Simulation summary

## ZrTl2CsBr8 (P2/m)
r2SCAN+rVV10 results
electric field gradient Vzz at Cs: 1.83 ×10²¹ V/m²
electric field gradient asymmetry η at the cesium nucleus: 0.86
Cs quadrupolar coupling constant CQ (absolute value): 0.152 MHz
highest-frequency Cs NQR line: 0.030 MHz
electric field gradient Vzz at Tl: -9.19 ×10²¹ V/m²
electric field gradient asymmetry η at the thallium nucleus: 0.52

## BaRuPoO6 (P312)
r2SCAN results
⟨V_Bader⟩(Ba): 26.2 Å3
⟨V_Bader⟩(Ru): 9.9 Å3
⟨V_Bader⟩(Po): 14.3 Å3
⟨V_Bader⟩(O): 16.1 Å3